Computed values

Within GGA-PBEsol, a single Cu adatom on Cu(111) at an I coverage of 0.25 ML (remark: not checked against measurements; the added element's arrangement is assumed) is found to have a hopping diffusion barrier in the easiest direction of 0.120 eV.

Within HSE, a bismuth-for-gallium substitution in corundum-type Ga2O3 (atoms exchanged with reservoirs of the pure elements) (remark: not checked against measurements) is found to have a formation energy with Fermi level in mid gap of 4.24 eV, a most stable charge with Fermi level in mid gap of 2 e, a formation energy with Fermi level at valence band top (charge +2) of -0.39 eV and a formation energy with Fermi level at valence band top (charge 0) of 4.40 eV.

Within rev-vdW-DF2//r2SCAN+rVV10, the reaction Mo(MeCp)(CO)2(NO) → Mo(MeCp)(CO)(NO)* + CO (Mo(MeCp)(CO)2(NO) = dicarbonyl(methylcyclopentadienyl)(nitrosyl)molybdenum) on Si(100)-(2×1), with one H on each dimer atom (1.18 nm² cell) (remark: r2SCAN+rVV10 missed its lab check on barriers) is found to have an activation barrier (from the adsorbed state) of 1.49 eV and a transition-state energy (relative to the separated reactants) of 0.96 eV.

A C atom (in C9H17HfN2O3; bonded to 2 H, N and O) of the adsorbed product of the step O-Hf(C5H5)(NMe2)2* + O3 → O-Hf(C5H5)(NMe2)(NMeCH2-OOOH)* (earlier: HfCp(NMe2)3 binds at O-H and loses NMe2 as HNMe2) on α-cristobalite SiO2(101) with 4.9 Q³ silanols/nm² (surface coverage 0.61 nm⁻²) was studied in r2SCAN ΔSCF on r2SCAN+rVV10 geometries (remark: not checked against measurements; the product may have lower forms), where its core-level C 1s binding-energy shift (relative to C bonded to 3 H and N in gaseous HfCp(NMe2)3) equals 1.97 eV, its initial-state part of the C 1s shift (relative to C bonded to 3 H and N in gaseous HfCp(NMe2)3) equals 2.64 eV and its final-state (screening) part of the C 1s shift (relative to C bonded to 3 H and N in gaseous HfCp(NMe2)3) equals -0.67 eV.

Within ωB97X-D3(BJ), gaseous TaHF4 is found to have a dipole moment of 0.06 D.

A beryllium-for-hafnium substitution in monoclinic HfO2 [No. 14] (net magnetization 0 μB (q = 0), 1 μB (q = -1), metastable geometry for q = -1) was studied in r2SCAN + one-dimensional multiphonon theory with HSE06 coupling (remark: it has rearranged away from the named sites; the same atoms are lower as another defect; one charge is never the lowest (negative U); the carrier changes its orbital on the way; one vibration describes it poorly; the host also self-traps holes; from an extrapolated curve; other routes probably dominate; such values missed their lab check badly, and real capture can be far faster), where its direct multiphonon capture cross-section at 300 K (hole capture at charge -1) equals 3e-24 cm².

Within r2SCAN-D4//ωB97X-D3(BJ), gaseous La(OH)3 (name: trihydroxolanthanum) (remark: not checked against measurements) is found to have a vertical ionization energy of 9.24 eV, an adiabatic ionization energy of 8.77 eV, a vertical electron affinity of 0.25 eV, an adiabatic electron affinity of 0.33 eV and an anion vertical detachment energy of 0.46 eV.

the gas-phase dissociative ionization e⁻ + SnCl2(NMe3) → SnCl2⁺ + NMe3 + 2 e⁻ was studied in B2GP-PLYP-D3(BJ)//ωB97X-D3(BJ) (remark: not checked against measurements), where its thermochemical threshold energy at 0 K equals 11.21 eV.

One H2 molecule in a-Al2O3 (in a ring of 4 Al and 4 O atoms at the bottleneck of a single cell, with a closest contact of 1.83 Å (H–Al), centered 1.73 Å from the nearest atom in the unperturbed amorphous structure) was studied in rev-vdW-DF2 on r2SCAN+rVV10 geometries (remark: not checked against measurements; a learned potential made the glass), where its barrier to permeation (highest point of the easiest path through the glass, relative to the free gas) equals 2.29 eV and its barrier to diffusion (highest point of the easiest path through the glass, relative to the lowest site) equals 2.14 eV.

the gas-phase dissociative electron attachment e⁻ + AsMe2(NCO) → AsMe2 + NCO⁻ was studied in ωB97M-V//ωB97X-D3(BJ) (remark: not checked against measurements), where its thermochemical threshold energy at 0 K equals 0.00 eV.

Within transition-state theory on RPBE with PBEsol's prefactor, a single Rh adatom at an Ru-substituted A-type step of Rh(111), with every second edge atom replaced by Ru (remark: the same calculation in r2SCAN+rVV10 missed its lab check on barriers; the slab's magnetism may be an artefact; the added element's arrangement is assumed) is found to have a rate per path of descending the step by a hop (25 °C) of 33000 s⁻¹, a rate per path of descending the step by a hop (100 °C) of 1.2e+06 s⁻¹, a rate per path of descending the step by a hop (250 °C) of 7.8e+07 s⁻¹ and a rate per path of descending the step by a hop (400 °C) of 7.7e+08 s⁻¹.

CH2C(ads) → CHC(ads) + H(ads) on Si-terminated C54-phase TiSi2(111) was studied in harmonic transition-state theory on r2SCAN+rVV10//rev-vdW-DF2 (remark: the same calculation in rev-vdW-DF2 missed its lab check on barriers), where its log10 of the forward rate constant in s⁻¹ (200 °C) equals 1.7, its log10 of the forward rate constant in s⁻¹ (300 °C) equals 3.7, its log10 of the forward rate constant in s⁻¹ (400 °C) equals 5.1 and its log10 of the backward rate constant in s⁻¹ (300 °C, per site at unit coverages) equals 5.8.

gaseous GaH2(NEt2)⁺ (doublet, cation of: (diethylamido)dihydridogallium) was studied in ωB97X-D3(BJ), where its Hirshfeld charge on the Ga atom equals 0.61 e, its Hirshfeld charge on each lone H on the central Ga equals -0.07 e, its Hirshfeld charge on the diethylamido ligand equals 0.53 e, its Hirshfeld spin population on the Ga atom equals 0.04, its Hirshfeld spin population on each lone H on the central Ga equals 0 and its Hirshfeld spin population on the diethylamido ligand equals 0.96.

Within PBE0-D3(BJ)//ωB97X-D3(BJ), dissociative attachment of a free electron to an isolated GaI molecule producing Ga and I⁻ (remark: not checked against measurements) is found to have a thermochemical threshold energy at 0 K of 0.52 eV.

surface-bound HF on silicon-terminated tetragonal WSi2(112) was studied in rev-vdW-DF2 (remark: this method missed its lab check on binding energies), where its harmonic free energy of adsorption at 10 Pa (200 °C) equals 0.68 eV, its harmonic free energy of adsorption at 10 Pa (300 °C) equals 0.87 eV and its harmonic free energy of adsorption at 10 Pa (400 °C) equals 1.05 eV.

Within RPBE//r2SCAN+rVV10, the reaction NH3(g) + CH3* → NH2* + CH4(g) (exchange with a surface group; the molecule's H atom bonds to the surface group's C atom, and the rest of the molecule stays on the surface) at a surface Ga atom on otherwise clean Al0.25Ga0.75N(10-10) (a neighbouring N bears H, 1.29 nm² cell) (remark: not checked against measurements; a higher saddle may lie on the way; one random arrangement of the alloy; the barrier may be largely the molecule's release from another site; the saddle covers only a later part of the step) is found to have an activation barrier (from the adsorbed state) of 1.48 eV, a transition-state energy (relative to the separated reactants) of 0.48 eV and a reverse barrier (from the adsorbed products) of 0.74 eV.

Within rev-vdW-DF2, cyclo[C(CC)CHCH(O)CHCH](ads) → CHCHCH(O)CHCCC(ads) on Ru(10-11) (remark: not checked against measurements) is found to have a reaction energy (each species adsorbed separately) of 0.40 eV.

adsorbed CH3CH(CH3)NCHCNCH(CH3)CH3 on Co/Si-terminated CoSi(100) was studied in RPBE//rev-vdW-DF2 (remark: the same calculation in rev-vdW-DF2 missed its lab check), where its formation energy (against CH4(g), NH3(g) and H2(g)) equals 9.06 eV.

An O atom (bonded to 3 In and 1 Zn; 3.64 Å from the defect) at an O vacancy holding one H (charge -1; as H on metal; the missing O was bonded to 2 Ga and 1 Zn; nearest metals Zn at 1.5 Å, Ga at 1.7 Å, Ga at 2.1 Å, In at 3.3 Å and In at 3.8 Å) in low-density amorphous InGaZnO4 (5.24 g/cm³) was studied in r²SCAN (remark: not checked against measurements; a learned potential made the glass; metals trap two of the electrons, and in HSE06 such forms are almost never as stable as charge +1; without the cell's charged background, about 0.2 eV higher per unit of positive charge; with the core hole its sign may differ), where its initial-state O 1s binding-energy shift (relative to its element's mean in the defect-free film) equals -0.17 eV and its initial-state O 1s binding-energy shift (relative to the same atom without the defect) equals -0.04 eV.

outward diffusion of O at the Si-terminated MnP-type RhSi(011) surface (axes b < a < c, 1.3 O atoms/nm², from its most stable site up to 2.15 Å deep to that on the surface) was studied in r2SCAN+rVV10 on rescaled rev-vdW-DF2 geometries (remark: not checked against measurements), where its overall barrier (without zero-point energy) equals 0.92 eV.

the gas-phase reaction AlH2Br → AlH2 + Br was studied in rev-vdW-DF2//PBE0-D3(BJ) (remark: not checked against measurements), where its reaction enthalpy at 298 K equals 416.8 kJ/mol.

Within B3LYP-D4/C-PCM with 12 explicit outer waters, aqueous-phase [Cu(CH3O3S)(H2O)3] (roughly tetrahedral, singlet, ligand bound by 1 sulfuryl O; ligand, in any protonation state: methanesulfonate) is found to have a mean bond length from Cu to the ligand's sulfuryl O of 2.078 Å, a mean bond length from Cu to water of 2.201 Å, a number of hydrogen bonds donated to the outer waters of 4 and a number of hydrogen bonds accepted from the outer waters of 5.

A loss peak (mostly the Ge-H stretch of GeH bonded to three Ge) in the infrared difference spectrum (after less before, reacting groups only, field normal to the surface, 20 cm-1 line width) of the step O-H* + MoO2Cl2 → O-MoO2Cl* + HCl on fully passivated Ge(100)-2×1 with one OH on each dimer atom along one side of the row and one H on each along the other (in-plane cell area of 1.3 nm²) was studied in r2SCAN+rVV10 (remark: the product may have lower forms), where its harmonic wavenumber equals 2069 cm-1.

Within rev-vdW-DF2, an adlayer of atomic Si on Ni-terminated δ-Ni2Si(100) (axes b < a < c) (in-plane cell area 1.05 nm²) is found to have a work function (15.3 per nm²) of 4.84 eV and a mean Bader charge per adsorbate (15.3 per nm²) of 0.14 e.

the reaction of HF2⁻ with Ge(GeH3)2F-H (a germanium cluster model) in water that breaks the Ge–H bond (3 extra explicit H2O, [etchant] = 1 M, associative pathway) was studied in ωB97M-V/SMD//B3LYP-D4 (remark: this method missed its lab check; the change with temperature is unreliable; ωB97M-V's barriers for Ge and SiGe are far above those from measured etch rates), where its Gibbs energy barrier at 80 °C (largest rise from the reactants or any minimum reached first) equals 128.4 kJ/mol and its log10 of the Eyring rate per bond in s⁻¹ (80 °C, 1 mol/L of etchant) equals -6.1.

Within optB88-vdW//rev-vdW-DF2, the reaction MoO2Cl2* → MoOCl2* + O* on Mo(110) precovered with 7.1 CH3 per nm² (1.12 nm² cell) (remark: the same calculation in rev-vdW-DF2 missed its lab check on clean surfaces' barriers; the saddle has no imaginary mode on a rigid slab) is found to have an activation barrier from the adsorbed reactant of 0.18 eV, an energy of the transition state relative to the gas-phase reactant of -2.59 eV and an energy of the transition state less that on the clean surface, both relative to the gas of 2.12 eV.

gaseous SbBr2(NH2) (name: amidodibromoantimony) was studied in binary-encounter-Bethe (BEB) theory on Hartree-Fock orbitals with an ωB97M-V threshold (remark: not checked against measurements), where its total electron-impact ionization cross section at 10 eV equals 0.0361 Å², its total electron-impact ionization cross section at 12 eV equals 0.710 Å², its total electron-impact ionization cross section at 15 eV equals 3.01 Å², its total electron-impact ionization cross section at 20 eV equals 6.60 Å², its total electron-impact ionization cross section at 30 eV equals 11.0 Å² and its total electron-impact ionization cross section at 50 eV equals 14.1 Å².

Within rev-vdW-DF2, TaF5 on clean NiSi(010) (Pnma setting, b the shortest axis) (coverage 0.89 per nm², reacted: split into TaF4 (on Si) and F (on Si), 1 Ta-F bond opened) (remark: not checked against measurements; the thin slab distorts; counts from the monomer, though the vapour can be largely dimers; other products may be lower) is found to have a reactive adsorption energy from the gas (negative if exothermic) of -1.78 eV.

the reaction IrO(Cp)* → Ir(Cp)* + O* on Ir(111) was studied in optB88-vdW//rev-vdW-DF2 (remark: the same calculation in rev-vdW-DF2 missed its lab check; the barrier may be far too high, as the path may not begin at the reactant's lowest pose), where its activation barrier from the adsorbed reactant equals 0.51 eV.

the gas-phase dissociation SnMeBr3 → SnMeBr2 + Br was studied in CCSD(T)//ωB97X-D3(BJ) (remark: not checked against measurements), where its bond dissociation energy at 0 K equals 3.21 eV.

Within HSE, an iron-for-cadmium substitution in wurtzite CdS is found to have a distance from the Fe atom to its nearest neighbour, S (charge +1) of 2.32 Å, a displacement of the Fe atom from the lattice site (charge +1) of 0.02 Å, a distance from the Fe atom to its nearest neighbour, S (charge 0) of 2.39 Å and a displacement of the Fe atom from the lattice site (charge 0) of 0.01 Å.

Within DD-r2SCAN, a complex of a carbon-for-silicon substitution and a vacant silicon site in zinc blende SiGe (alloy with ordered site occupancy, spin-only moment 1 μ_B at charge state -1, 0 μ_B at charge state -2) (remark: the spin is unsure; the same atoms are lower as another defect) is found to have a mass-weighted displacement ΔQ between the charge states (-1/-2) of 3.31 amu^½ Å and a largest displacement of an atom between the charge states (-1/-2) of 0.22 Å.